DD-PBE0 on HSE06 geometries gives a Te atom occupying an O lattice site in baddeleyite (ZrO2) (charge -1, spin 1/2, on the O site with 3 Zr at a mean 2.09 Å, about C1 symmetry, nucleus: Zr with 6 O at 2.11 to 2.26 Å and 1 Te at 2.60 Å, with the most spin) a site spin magnetisation (Voronoi-cell integration) of 0.391 electrons.
r²SCAN on HSE06 geometries gives a vacancy on the O sublattice adjacent to a Si atom occupying a Hf lattice site in HfO2 [Pca21] (charge +1, spin 1/2, on the O site with 4 Hf at a mean 2.18 Å, about C1 symmetry, nucleus: O with 4 Hf at 2.12 to 2.32 Å, 4.11 Å from the atom with the most spin) (remark: the electron may be partly the host's own) a site spin magnetisation (Voronoi-cell integration) of 0.046 electrons.
DD-PBE0 on HSE06 geometries gives a vanadium atom occupying a Si lattice site in beta-Si3N4 [P63/m] (charge -1, spin 1, about Cs symmetry, nucleus: V with 4 N at 1.88 to 1.94 Å, part of the defect and with the most spin) a site spin magnetisation (Voronoi-cell integration) of 1.810 electrons.
DFT-HSE06 predicts that substitutional Y in diamond-cubic Ge [Fd-3m] (at the measured lattice, charge 0, spin 1/2, about C3v symmetry, nucleus: Y with 10 Ge at 2.69 to 3.58 Å, part of the defect, 3.58 Å from the atom with the most spin) (remark: this charge is never the stable one; probably depends on the cell's size; sensitive to the k-mesh) has a site spin magnetisation (Voronoi-cell integration) of 0.010 electrons, a s-orbital spin population in the atom's PAW sphere of 0.010 electrons, a p-orbital spin population in the atom's PAW sphere of 0.007 electrons, a d-orbital spin population in the atom's PAW sphere of -0.008 electrons and a f-orbital spin population in the atom's PAW sphere of 0.003 electrons.
PBEsol on HSE06 geometries predicts that Fe in an interstitial position adjacent to substitutional Au in diamond cubic Si [Fd-3m] (charge +1, spin 1, about Cs symmetry, nucleus: Au with 4 Si at 2.33 to 2.49 Å and 1 Fe at 2.59 Å, part of the defect, 2.59 Å from the atom with the most spin) (remark: another electronic state than HSE06's; may be spin-contaminated) has a site spin magnetisation (Voronoi-cell integration) of -0.061 electrons.
r²SCAN on HSE06 geometries predicts that a Hf atom occupying an Y lattice site adjacent to a Ca atom occupying an Y lattice site in C-type Y2O3 (charge +1, spin 1/2, on the Y site with 6 O at a mean 2.28 Å and the Y site with 6 O at a mean 2.28 Å, about C1 symmetry, nucleus: Y with 6 O at 2.17 to 2.53 Å, 2.53 Å from the atom with the most spin) has a site spin magnetisation (Voronoi-cell integration) of -0.004 electrons.
r²SCAN on HSE06 geometries gives a Ti atom occupying a Si lattice site adjacent to a Be atom occupying a Si lattice site in 4H-SiC (4H polytype, charge 0, spin 1, on the hexagonal site of Si and the quasi-cubic site of Si, about Cs symmetry, nucleus: Si with 4 C at 1.87 to 1.90 Å, 1.87 Å from the atom with the most spin, mean of 2 alike) a site spin magnetisation (Voronoi-cell integration) of 0.007 electrons.
DD-PBE0 on HSE06 geometries gives O on P's site next to Zn on Ga's site in zinc-blende GaP [F-43m] (charge -1, spin 1/2, about Cs symmetry, nucleus: Ga with 3 P at 2.38 to 2.39 Å, with the most spin) (remark: this charge is never the stable one) a site spin magnetisation (Voronoi-cell integration) of 0.350 electrons.
r²SCAN on HSE06 geometries predicts that Mg on C's site next to O on C's site in C [Fd-3m] (charge +1, spin 3/2, about Cs symmetry, nucleus: C with 4 C at 1.52 to 1.55 Å, 4.74 Å from the atom with the most spin, mean of 4 alike) (remark: the ground state is unsure) has a site spin magnetisation (Voronoi-cell integration) of 0.038 electrons.
PBEsol on HSE06 geometries gives a Cr atom occupying a Si lattice site in zinc blende Si0.5Ge0.5 [F-43m] (an ordered alloy, charge 0, spin 1, about Td symmetry, nucleus: Si with 4 Ge at 2.40 Å, 7.86 Å from the atom with the most spin, mean of 12 alike) (remark: may be spin-contaminated) a site spin magnetisation (Voronoi-cell integration) of -0.007 electrons.
r²SCAN on HSE06 geometries gives a S atom occupying an As lattice site adjacent to a Ga-on-As antisite defect in zinc blende GaAs [F-43m] (charge 0, spin 1/2, about C1 symmetry, nucleus: Ga with 1 Ga at 2.43 Å and 3 As at 2.46 to 2.51 Å, 2.43 Å from the atom with the most spin) (remark: sensitive to the k-mesh) a site spin magnetisation (Voronoi-cell integration) of 0.061 electrons.
DFT-HSE06 gives Si on In's site next to a vacancy of P in zinc-blende InP [F-43m] (charge +1, spin 1/2, about Cs symmetry, nucleus: In with 4 P at 2.54 to 2.60 Å, 4.02 Å from the atom with the most spin) a site spin magnetisation (Voronoi-cell integration) of 0.027 electrons, a s-orbital spin population in the atom's PAW sphere of 0.007 electrons, a p-orbital spin population in the atom's PAW sphere of 0.021 electrons and a d-orbital spin population in the atom's PAW sphere of 0.004 electrons.
PBEsol on HSE06 geometries gives a Ge atom occupying a La lattice site in A-type La2O3 (charge 0, spin 1/2, about C3v symmetry, nucleus: La with 7 O at 2.35 to 2.67 Å, 3.48 Å from the atom with the most spin, mean of 3 alike) (remark: this charge is never the stable one) a site spin magnetisation (Voronoi-cell integration) of 0.008 electrons.
DFT-HSE06 gives a Ca atom occupying a Ga lattice site adjacent to an Al atom occupying a Ga lattice site in beta-Ga2O3 [C2/m] (charge +1, spin 1, on the Ga site with 6 O at a mean 2.00 Å and the Ga site with 6 O at a mean 2.00 Å, about C1 symmetry, nucleus: Ca with 6 O at 2.12 to 2.31 Å, part of the defect, 2.31 Å from the atom with the most spin) a site spin magnetisation (Voronoi-cell integration) of -0.004 electrons, a s-orbital spin population in the atom's PAW sphere of -0.002 electrons and a d-orbital spin population in the atom's PAW sphere of -0.004 electrons.
DD-PBE0 on HSE06 geometries predicts that S on N's site next to Zr on Al's site in wurtzite AlN [P63mc] (charge +1, spin 1/2, about Cs symmetry, nucleus: Zr with 4 N at 2.04 to 2.42 Å and 1 S at 2.44 Å, part of the defect and with the most spin) has a site spin magnetisation (Voronoi-cell integration) of 0.578 electrons.
DFT-HSE06 predicts that a Zr atom occupying a Si lattice site adjacent to a Hf atom occupying a Si lattice site in quartz (SiO2) [P3221] (charge +1, spin 1/2, about C1 symmetry, nucleus: Si with 4 O at 1.60 to 1.62 Å, 3.28 Å from the atom with the most spin) has a site spin magnetisation (Voronoi-cell integration) of 0.000 electrons.